Within PBEsol, the (100) surface of K2PtH4 in P42/mnm (8.3 Å film) is found to have an E_vac − E_CBM of 1.82 eV. Within r2SCAN, a (111) surface slab of RhSr2 (about 8 Å thick, with sodium in place of the outermost strontium) is found to have an E_vac − E_CBM of 2.44 eV. A sheet of Zr4SnSe10 in C2/m (1 layer) was studied in HSE12s, where its E_vac − E_CBM equals 5.33 eV. Within r2SCAN, the (010) surface plane of double perovskite RuNiLa2O6 (11.3 Å thick layer) is found to have an E_vac − E_CBM of 4.09 eV. Within PBEsol, the (010) surface plane of monoclinic WSb2S in C2/m, No. 12 (4.8 Å thick layer) is found to have an E_vac − E_CBM of 3.94 eV. Within HSEsol+SOC, the (001) surface plane of CdGeO3 perovskite in Pnma, No. 62 (10.5 Å thick layer) is found to have an E_vac − E_CBM of 4.98 eV. The (100) surface plane of orthorhombic PtK2Sb2 in Cmcm, No. 63 (13.8 Å thick layer) was studied in r2SCAN, where its E_vac − E_CBM equals 2.30 eV. Within r2SCAN, the (001) surface of InGaTe3 in P21/c (5.5 Å film) is found to have an E_vac − E_CBM of 3.94 eV. Within PBEsol, the (110) surface plane of orthorhombic Fr2Te3 in Cmc21, No. 36 (20.8 Å thick layer) is found to have an E_vac − E_CBM of 3.37 eV. The (11-20) surface of CsGaBiH in P3m1 (9.1 Å film) was studied in MGGAC, where its E_vac − E_CBM equals 2.40 eV. Within HSE03, a (11-20) surface slab of BiSn3LiTe5 (roughly 9 angstroms thick, using the ordered phase's crystallographic axes, outermost tin atoms replaced by germanium) is found to have an E_vac − E_CBM of 4.01 eV. The (11-20) surface of Cd3HgTe4 in P3m1 (9.2 Å film) was studied in PBEsol, where its E_vac − E_CBM equals 3.92 eV.